Simulation summary

RPBE gives interstitial F at the Σ9 (221)[1-10] symmetric tilt grain boundary in fluorite CoSi2 (one segregated atom for every 1.27 nm² of boundary) (remark: not checked against measurements; the two sides sheared, so it depends on the coverage; the fracture surfaces are metastable) an effect of solute on work of separation, per solute atom, Rice-Wang (positive = cohesion-enhancing, negative = embrittling), without solute rearrangement to other surface sites of -3.10 eV.

DFT-r2SCAN predicts that Mo grain-boundary diffusion in the (11-23)[1-100] symmetric tilt GB of HCP Ru (remark: this method missed its lab check; may depend on the cell's width) has an Em(Mo_i) along [11-2-2], interstitial or interstitialcy of 1.51 eV.

HSE06 on r2SCAN+rVV10 geometries predicts that Y- and Ta-codoped o-HfO2 (Pca2₁), Y at 6.25% and Ta at 6.25% of the cation sublattice (film orientation (001), biaxial strain -2%, one Hf28Y2Ta2O64 SQS, switching path: uniform, via tetragonal) (remark: not checked against measurements) has a ferroelectric switching barrier of 68.0 meV per formula unit.

DD-PBE0 on HSE06 geometries predicts that Mn substituting for Si (Mn_Si) in zinc-blende SiGe in F-43m (an ordered alloy, charge +1, spin 1, about Td symmetry, nucleus: Ge with 3 Si at 2.39 Å and 1 Mn at 2.51 Å, 2.51 Å from the atom with the most spin, mean of 4 alike) (remark: may be spin-contaminated) has a spin-up minus spin-down electron count in the atom's Voronoi cell of -0.158 electrons.

rev-vdW-DF2 predicts that OH on the Rh(111) surface at a hexafluoroacetylacetonate precoverage of 1.3 nm⁻² (1.57 nm² cell, hfac: hexafluoroacetylacetonate) (remark: this method missed its lab check on clean surfaces; the clean surface's cell may differ in width) has an E_ads − E_ads(clean surface), positive if weaker of -0.17 eV.

r2SCAN+rVV10 predicts that SiMe3(NHSiMe3) adsorbed on bare GaAs(110) (undissociated, 0.74 molecules/nm²) has a min. d(N–Ga), adsorbate N to surface Ga of 2.24 Å, a largest Si-N bond length change upon adsorption of 0.096 Å and a largest N-H bond length change upon adsorption of 0.019 Å.

HSE06 on r2SCAN geometries gives a Ga atom (bonded to 4 O; 3.72 Å from the defect) at an O vacancy (charge 0; the missing O was bonded to 4 Zn; nearest metals Zn at 1.4 Å, Zn at 1.4 Å, Zn at 1.7 Å, Zn at 3.1 Å and Zn at 3.4 Å) in amorphous GaZnO_x (Ga/Zn = 1/2) (remark: such values missed their lab check; a learned potential made the glass) a ⁷¹Ga quadrupole coupling constant (C_Q) of 19.9 MHz.

r2SCAN on HSE06 geometries predicts that a complex of Li substituting for Ga and Be at an interstitial site (Li_Ga–Be_i) in GaN (charge +1, spin 1/2, about Cs symmetry, nucleus: Ga with 4 N at 1.94 to 1.95 Å, 3.49 Å from the atom with the most spin) (remark: the isotropic part lacks core polarization; in a test radical the isotropic part was over 25% off the all-electron value) has an isotropic hyperfine parameter a(⁶⁹Ga) of -17.5 MHz and an anisotropic part (A∥ − a_iso)/2 of the ⁶⁹Ga hyperfine interaction of 0.59 MHz.

r2SCAN+rVV10 gives antipolar orthorhombic (Pbca) Hf0.25Zr0.75O2 with La on 12.5% of the cation sites and compensating vacancies on 3.12% of the O sites (stress-free, one quasi-random Zr21Hf7La4O62 cell) an ECN(O) of 3.2 and a mean O bond length of 2.151 Å.

DFT-r2SCAN gives Pca21-phase Hf0.5Zr0.5O2 doped with 6.25% La and 6.25% Gd (cation-site basis) and containing 3.12% compensating O vacancies (O-site basis) (relaxed lattice parameters and positions (zero stress), one Hf14Zr14La2Gd2O62 SQS, no configurational averaging) (remark: not checked against measurements) a mean optical dielectric constant of 4.75.

DFT-HSE06 gives a complex of Al substituting for Y and Zr substituting for Y (Al_Y–Zr_Y) in C-type Y2O3 (charge 0, spin 1/2, on the Y site with 6 O at a mean 2.28 Å and the Y site with 6 O at a mean 2.28 Å, about C1 symmetry, nucleus: Y with 6 O at 2.22 to 2.46 Å, 3.79 Å from the atom with the most spin) (remark: hardly checked against measurements for such a metal; the orbital term is left out, and may be large; the isotropic part lacks core polarization) a ⁸⁹Y Fermi contact coupling a_iso of -44.4 MHz and an Y-89 axial HFCC b (A∥ = a_iso + 2b) of -4.24 MHz.

PBEsol on r2SCAN+rVV10 geometries predicts that a free-standing (001) film of 6 cation layers cut from polar orthorhombic (Pca21) HfO2 (polar axis c, with 2 HCl taken up on each face per 26 Å² cell, faces named by its polarization as cut) (remark: not checked against measurements; the film left that phase as it relaxed, and what it became depends on the search) has a slab energy in excess of the bulk crystal and free HCl at 0 K, divided by the total area of both surfaces of -0.164 J/m^2 and a formation energy relative to monoclinic P21/c bulk and gas-phase HCl at 0 K of 15.4 meV per cation.

HSE06 on r2SCAN geometries gives an O atom (bonded to 2 Ga; 3.70 Å from the defect) at an O vacancy (charge +2; the missing O was bonded to 2 Ga and 1 Zn; nearest metals Ga at 1.8 Å, Zn at 2.3 Å, Ga at 2.4 Å, Ga at 3.1 Å and Ga at 3.1 Å) in amorphous Ga-Zn oxide (Ga:Zn = 2:1) (remark: such values missed their lab check; a learned potential made the glass) a ¹⁷O quadrupole coupling constant (C_Q) of -5.70 MHz.

optB88-vdW//rev-vdW-DF2 gives the reaction MoH2Cp2* + H* → MoH2(Cp)* + CpH* on Mo(111) (remark: the same calculation in rev-vdW-DF2 missed its lab check; an adsorbate's ring lies on the surface, and has nearly left its metal; the saddle is only one stage's, and another may be higher; the barrier may be far too high, as the path may not begin at the reactant's lowest pose; DFT didn't follow the whole path) a transition-state energy relative to the separately adsorbed reactants of 1.91 eV.

r2SCAN+rVV10 gives the reaction Si2H6(g) + H* → Si2H5* + H2(g) (exchange with a surface group; the molecule's Si atom gives one of its own H atoms to the leaving group, and takes the surface's) at a surface Ge atom on Ge(001)-(2×1):H (2.56 nm² slab cell) (remark: not checked against measurements) an Ea (relative to the adsorbed state) of 2.19 eV, an apparent activation energy (TS relative to the separated reactants) of 1.82 eV, an activation energy of the reverse reaction starting from the adsorbed products of 2.33 eV and an energetic span of the reaction path, desorption included (largest rise from any state to a later one) of 2.19 eV.

transition-state theory on r2SCAN+rVV10 predicts that the ligand transfer F* + AlCl3 → Cl* + AlFCl2, which hands Cl to the added Al atom (originally bonded to 5 F) on (01-12) face of α-AlF3 after addition of one AlF3 formula unit (lateral cell area of 1.92 nm²) (remark: this method missed its lab check on barriers; a higher saddle may lie on the way; a lower path may exist; the barrier may be largely the molecule's release from another site; the products lie above the transition state) has a log10 of the rate coefficient in s⁻¹ for crossing the activation barrier from the adsorbed state, 150 °C of -9.7, a log10 of the rate coefficient in s⁻¹ for crossing the activation barrier from the adsorbed state, 250 °C of -5.2 and a log10 of the rate coefficient in s⁻¹ for crossing the activation barrier from the adsorbed state, 350 °C of -2.1.

r2SCAN-D4/SMD//B3LYP-D4 gives the aqueous cleavage of the Si-N bond of Si(CH2SiH3)(OH)2-NHSiH3 (a cluster model of SiCN) by H2F3⁻ (3 further explicit waters, etchant at 1 mol/L, associative path) (remark: this method missed its lab check) a complexation free energy at 25 °C (reactant complex minus separated reactants) of 16.4 kJ mol⁻¹, a Gibbs free energy of the first transition state (Si-F bond formation) relative to the separated reactants at 25 °C of 46.0 kJ mol⁻¹, a Gibbs free energy change for forming the intermediate adduct from the separated reactants at 25 °C of -4.5 kJ mol⁻¹ and a relative Gibbs energy of the post-reaction complex (25 °C, separated reactants as zero) of -49.4 kJ mol⁻¹.

G0W0@ωB97X-D3(BJ)//ωB97X-D3(BJ) predicts that gaseous SiCl3(StBu) (name: (tert-butanethiolato)trichlorosilane) has an IE of occupied level 13, numbered from the top with degenerate levels merged of 15.7 eV, an IE of occupied level 14, numbered from the top with degenerate levels merged of 16.0 eV, an IE of occupied level 15, numbered from the top with degenerate levels merged of 17.3 eV and an IE of occupied level 16, numbered from the top with degenerate levels merged of 18.7 eV.

RPBE on rescaled rev-vdW-DF2 geometries predicts that substitutional Hf at the Ti site 0.4 Å below the Si/Ti-terminated TiSi(210) surface (unit-cell axes b < c < a) (remark: the same calculation in rev-vdW-DF2 missed its lab check on pure metals) has a formation energy of substitutional Hf on the Ti site (referenced to the elemental solids) of 0.10 eV and a segregation energy relative to the equivalent site 5.1 Å below the surface (negative if this site is favored) of 0.01 eV.

PBEsol on r2SCAN geometries gives vanadium substituting for Nb in NbAl3 in I4/mmm (remark: not checked against measurements) a V impurity formation energy, referenced to bulk V and bulk Nb of 0.70 eV.

PBEsol ΔSCF on r2SCAN+rVV10 geometries predicts that a surface Si atom (bonded to 4 Ni and Si, and to Ru of the adsorbate; 0.2 Å above the adsorbate-free surface's top heavy atom; one of 2 alike) beside intact adsorbed Ru(EtCp)2 on NiSi(010) (clean surface, Pnma indexing, b = shortest axis) (adsorbed at an areal density of 0.44/nm²) (remark: its lab check passed, but had no case like this; the thin slab distorts; the surface is metastable, as it has a lower form; partly dissociated, with a bond stretched by over 18%) has a Si 2p3/2 binding energy (referenced to the Fermi level, calibrated to one measured line) of 99.34 eV and a Si 2p3/2 CLS relative to the substrate component of -0.42 eV.

LAK on r2SCAN geometries predicts that an O atom (bonded to 1 In and 2 Zn; to 1 In and 3 Zn without the defect; 2.71 Å from the defect) at an O vacancy holding two H (charge 0; as two H on metals; the missing O was bonded to 4 Zn; nearest metals Zn at 1.7 Å, Zn at 2.0 Å, Zn at 2.1 Å, Zn at 2.6 Å and In at 3.1 Å) in amorphous In-Zn oxide (In:Zn = 1:5) (remark: such values missed their lab check; a learned potential made the glass) has a ¹⁷O quadrupole coupling constant (C_Q) of 3.93 MHz.

DFT-PBEsol gives the band of the O-H stretch of weakly hydrogen-bonded OH bonded to Si (one mode per cell) at the reacting site after the step O-H* + Hf(MeCp)2Me(OMe) → O-Hf(MeCp)Me(OMe)* + MeCpH on SiO2(101) (α-cristobalite, 4.9 single silanols/nm²) (lateral cell size 1.6 nm²) (remark: such values missed their lab check in r2SCAN+rVV10; the product may have lower forms) a harmonic vibrational frequency of 3588 cm^-1.

rev-vdW-DF2 gives H2(ads) on clean Pd(111) (coverage 0.95 per nm², reacted: split into 2 × H (on Pd), 1 H-H bond opened) (remark: the same calculation in r2SCAN+rVV10 missed its lab check; other products may be lower) a reactive adsorption energy from the gas (negative if exothermic) of -1.14 eV.

r2SCAN on rescaled PBEsol geometries gives a freestanding 1.1 nm (110) film of Ni in Fm-3m (9-layer slab) a highest atom-resolved magnetic moment of 0.87 Bohr magnetons, a min. on-site moment μ_min (negative if antiparallel to μ_max) of 0.68 Bohr magnetons and a net total of the atom-resolved magnetic moments (9-atom cell) of 6.81 Bohr magnetons.

harmonic transition-state theory on RPBE//rev-vdW-DF2 predicts that the reaction SiH2Cl2* → SiH2Cl* + Cl* on Si-terminated TaSi2(10-12) precovered with 7.9 CH3 per nm² (simulation cell of 1.53 nm² in the surface plane) (remark: the surface itself rearranges; an adsorbed state may be short-lived; it may split as it lands; the layer has a lower arrangement that the search missed; the layer rearranges into a higher form than its reference, and a lower one may exist; the barrier may be far too high, as the top wasn't joined to the reactant; no saddle, as the path falls straight to the products; further bonds break past the saddle; the reactant is unbound in this method, so this means little) has a base-10 logarithm of the forward reaction rate constant in s⁻¹ at 200 °C of -22.7, a base-10 logarithm of the forward reaction rate constant in s⁻¹ at 300 °C of -17.0 and a base-10 logarithm of the forward reaction rate constant in s⁻¹ at 400 °C of -13.0.

HSE06 on r2SCAN+rVV10 geometries gives perovskite LaLuO3 ((110) film at 0% biaxial strain, space group P-1) (remark: not checked against measurements; 4f levels left out) a calculated bandgap of 6.5 eV.

detailed balance with unit sticking on RPBE//rev-vdW-DF2 gives CH2CCHCCH on the Al/Cu-terminated η2-CuAl(001) surface, with a the longest and b the shortest cell axis (remark: the same calculation in rev-vdW-DF2 missed its lab check on binding energies) a common logarithm of the desorption rate coefficient k_des in s⁻¹ at 200 °C of 0.1, a common logarithm of the desorption rate coefficient k_des in s⁻¹ at 300 °C of 3.5 and a common logarithm of the desorption rate coefficient k_des in s⁻¹ at 400 °C of 5.9.

RPBE predicts that Ti GB diffusion in fcc Al (along the Σ3(111)[1-10] STGB) (remark: the same calculation in r2SCAN missed its lab check) has an Ea along [1-10], with any defect formation energy included of 2.01 eV, an Ea along [11-2], with any defect formation energy included of 2.01 eV, an activation energy in the easiest direction minus the bulk value of -0.05 eV and a Qgb,min − Q_bulk + E_seg of -0.07 eV.

harmonic transition-state theory on rev-vdW-DF2 gives the reaction AlH2(Cp)* → AlH(Cp)* + H* on Al-terminated D023-ZrAl3(110) (remark: this method missed its lab check on barriers) a base-10 logarithm of the forward reaction rate constant in s⁻¹ at 200 °C of 10.0, a base-10 logarithm of the forward reaction rate constant in s⁻¹ at 300 °C of 10.7, a base-10 logarithm of the forward reaction rate constant in s⁻¹ at 400 °C of 11.2, a log10 of the reverse rate constant in s⁻¹ at 300 °C, per site at unit coverages of 11.8 and a log10 of the reaction probability per incident gas molecule at 300 °C of 0.0.

HISS gives H_i near the SiO2/Si0.75Ge0.25(110) interface, Si0.75Ge0.25 strained to Si (depth 9.5 Å in Si0.75Ge0.25 (interface 2), 2-fold Si coordination for q = +1, 1-fold for q = -1) (remark: one site in one model; the same calculation in HSE06 missed its lab check) a +1/-1 trap level above the Si0.75Ge0.25 valence band edge of 0.74 eV.

ωB97X-D3(BJ) predicts that the prereaction complex for the ligand exchange HfH3(CH3O)(g) + AlH3(g) → HfH4(g) + AlH2(CH3O)(g) (total electron spin 0) has a distance between the Al and O atoms that become bonded in the reaction of 4.09 Å and an Al-O Mayer bond order (bond formed by the reaction) of 0.00.